First-principles data

Compound  Space group  Case  Functional  Remark  Result
tetragonal Zn4SSe2Te  I-4  Zn(S) (q = 0), periodic cell with 32 atoms  r²SCAN  doubtful: the moment doesn't fit the electron count, so bands are partly filled on this k-mesh  total magnetization of the cell 0.807 μB; highest spin magnetic moment among all atomic sites 0.099 μB
trigonal ordered Zn0.5Cd0.5Te  P3m1  In(Cd) (site 2 of 3), 11.1% In doping  GGA-PBEsol  doubtful  total magnetization of the cell 0.376 μB; highest spin magnetic moment among all atomic sites 0.077 μB
tetragonal Al3NP2  P-4m2  Si(P) (site 3 of 3), 1 of 16 replaced  r²SCAN  doubtful  total magnetization of the cell 0.259 μB; highest spin magnetic moment among all atomic sites 0.082 μB
cubic PtMn3  Pm-3m  Li(Mn), 1 of 24 replaced  GGA-PBEsol  doubtful: the cells may be in different spin or electronic states, so their differences needn't come from the stated change  total magnetization of the cell 14.03 μB
rhombohedral BiAlO3  R3c  Pt substituting for Bi, 1 in 8  GGA-PBEsol  -  total magnetization of the cell 1 μB; highest spin magnetic moment among all atomic sites 0.453 μB
cubic Ba3GeO5  P-43m  In(Ge), 1 of 4 replaced  PBEsol+D3(BJ)  -  total magnetization of the cell 0.999 μB; highest spin magnetic moment among all atomic sites 0.191 μB
trigonal HgCd5SeTe5  P3m1  Sb(Hg), 1 of 4 replaced  r²SCAN  doubtful: the moment doesn't fit the electron count, so bands are partly filled on this k-mesh  total magnetization of the cell 0.778 μB; highest spin magnetic moment among all atomic sites 0.323 μB
orthorhombic ordered Mg0.5Zn0.5O  Pmc2_1  P(O) (next to 3 Mg and 1 Zn), 1 of 16 replaced  MS-PBEl  -  total magnetization of the cell 1 μB; highest spin magnetic moment among all atomic sites 0.336 μB
tellurium(VI) oxide (TeO3)  -  N(O) in a sheet, 1 of 24 replaced  PBEsol+SOC  -  total magnetization of the cell 1 μB; highest spin magnetic moment among all atomic sites 0.613 μB; maximum on-site orbital magnetic moment (absolute value) 0.004 μB
orthorhombic Al5GaP3As3  Pmm2  V(Al) (q = 0) (site 1 of 5), periodic cell with 24 atoms  r²SCAN  doubtful: the moment doesn't fit the electron count, so bands are partly filled on this k-mesh  total magnetization of the cell 1.343 μB; highest spin magnetic moment among all atomic sites 0.144 μB
CuZnP2O7  C2  F substituting for O (site 1 of 4), 1 in 28  r2SCAN+rVV10  -  total magnetization of the cell 3 μB
rhombohedral Ag3TeSe3Br  R3m  Bi(Se), 1 of 12 replaced  r2SCAN+D4  -  total magnetization of the cell 1 μB; highest spin magnetic moment among all atomic sites 0.335 μB
monoclinic TeSO4  Cc  Cl(O) (site 2 of 4), 1 of 16 replaced  LDA  -  total magnetization of the cell 1 μB; highest spin magnetic moment among all atomic sites 0.317 μB
triclinic Al3In3P5As  P1  Si(In) (site 2 of 3), 1 of 6 replaced  AM05  doubtful  total magnetization of the cell 0.007 μB; highest spin magnetic moment among all atomic sites 0.001 μB
Li2Ti3O7  P21/m  Ta substituting for Ti (site 3 of 3), 1 in 12  r²SCAN  doubtful  total magnetization of the cell 0.333 μB; highest spin magnetic moment among all atomic sites 0.100 μB
tetragonal TlCs2Cl5  I4mm  V(Cs) (q = 0), periodic cell with 32 atoms  LDA  -  total magnetization of the cell 0.935 μB; highest spin magnetic moment among all atomic sites 0.068 μB
trigonal Fe2MgBa3O9  P-3m1  V(O) (q = 0) (next to 2 Fe), periodic cell with 30 atoms  r²SCAN  -  total magnetization of the cell 0.000 μB; highest spin magnetic moment among all atomic sites 2.993 μB
beta-dialuminium titanium pentaoxide  -  Ta(Ti), 1 of 6 replaced  r²SCAN  doubtful  total magnetization of the cell 1 μB
stannite-type HgCu2GeS4  -  Nb(Hg), 1 of 5 replaced  SOGGA  doubtful: the moment doesn't fit the electron count, so bands are partly filled on this k-mesh  total magnetization of the cell 0.702 μB; highest spin magnetic moment among all atomic sites 0.490 μB
zinc-blende ZnSe  -  Nb(Zn), 1 of 16 replaced  r²SCAN  -  total magnetization of the cell 2.926 μB; highest spin magnetic moment among all atomic sites 1.807 μB
monoclinic sodium orthothioborate (Na3BS3)  C2/c  V(B) (q = 0), periodic cell with 28 atoms  r2SCAN+rVV10  doubtful  total magnetization of the cell 0.500 μB; highest spin magnetic moment among all atomic sites 0.199 μB
ordered Zr0.75Ti0.25S2  -  V(S) (q = 0) (next to 1 Ti and 2 Zr) in a sheet, periodic cell with 36 atoms  GGA-PBEsol  doubtful: the moment doesn't fit the electron count, so bands are partly filled on this k-mesh  total magnetization of the cell 1.343 μB; highest spin magnetic moment among all atomic sites 0.245 μB
Zn2CrAl3O8  R-3m  neutral Zn-on-Al antisite, 28-atom cell  LDA+U  -  total magnetization of the cell 5 μB; highest spin magnetic moment among all atomic sites 2.665 μB
zinc-blende boron monophosphide  -  Te(B), 1 of 27 replaced  WC  doubtful  total magnetization of the cell 0.000 μB; highest spin magnetic moment among all atomic sites 0.000 μB